Calculated properties

Crystal	Theory	Remark	ΔE_rxn (species adsorbed separately) [eV]
elementary step N(CH3)3* → CH3N(CH2)CH3* + H* at the Al/Ru-terminated (110) surface of RuAl	rev-vdW-DF2	not checked against measurements	-0.24